According to r2SCAN+rVV10, a Pca2_1 ZrO₂ (100) slab in vacuum (6 cation layers) (Zn-doped in the outermost cation plane, 1 Zr replaced and 1 O removed per 1×2 cell of 51 Å², no adsorbates, polar axis c) (remark: not checked against measurements) has a mean effective coordination number of Zn of 3.4, a mean bond length of Zn of 1.927 Å, a mean Bader charge of Zn of 1.27 e, a shortest distance from Zn to O vacancy of 2.73 Å and a mean change in the bond vectors far from the dopants of 0.02 Å.